Simulation summary

Within r²SCAN on HSE06 geometries, Sn on Mg's site in MgO in Fm-3m (charge +1, spin 1/2, about Oh symmetry, nucleus: Mg with 6 O at 2.09 to 2.11 Å, 5.96 Å from the atom with the most spin, mean of 12 alike) (remark: this charge is never the stable one) is found to have a quadrupole coupling eQVzz/h of ²⁵Mg of 0.19 MHz and a net spin on the atom (in its Voronoi cell) of 0.001 electrons.